Computed values

Bis(2,4-dimethylpentadienyl)ruthenium adsorbed on a full inhibitor layer of bis(dimethylamino)dimethylsilane (bound by SiMe2(NMe2)2 + H* → SiC4H12N* + C2H7N; 2.1 per nm²) on amorphous SiO2 with 4.1×10¹⁴ OH/cm² (1.45 nm² cell, gas at 10 Pa) was studied in transition-state theory on HSE06-D3(BJ)//r²SCAN+rVV10 (remark: not checked against measurements; one patch of a glass that a learned potential made; the slab has a lower form; with estimated vibrations), where its log10(θ) at adsorption-desorption equilibrium for the intact molecule, 250 °C, reactions ignored equals -7.0.